Calculated properties

Within DFT (PBE), ordered Ba<sub>0.25</sub>Sr<sub>0.75</sub>FCl [I4mm] is found to have a K<sub>0</sub> of 45 GPa.
Ti<sub>2</sub>GeO<sub>6</sub> [C2] was studied in SevenNet-l3i5+D3(BJ) (machine-learned potential), where its K<sub>0</sub> equals 15 GPa.
Within PBE+D3(BJ), MoPBr [P6<sub>3</sub>mc] is found to have a K<sub>0</sub> of 64 GPa.
Within DFT (PBEsol), AgCuAl<sub>3</sub> [P3m1] is found to have a K<sub>0</sub> of 101 GPa.
Sr3CaZn2W2O12 [P1] was studied in PET-OMAD-S (machine-learned potential), where its K<sub>0</sub> equals 143 GPa.
Within MACE-MPA-0 (machine-learned potential), OsRu<sub>3</sub>GeSn<sub>3</sub> [P1] is found to have a K<sub>0</sub> of 153 GPa.
HfZrTi2O8 [Pm] was studied in DFT (PBEsol), where its K<sub>0</sub> equals 44 GPa.
TiSn<sub>2</sub>S<sub>6</sub> [C2/m] was studied in PET-OMAD-S+D3(BJ) (machine-learned potential), where its K<sub>0</sub> equals 47 GPa.